First-principles data

Task: estimate the vdW-DF-cx result for NbS2ICl in P-1.
Answer: enthalpy of formation -0.93 eV per atom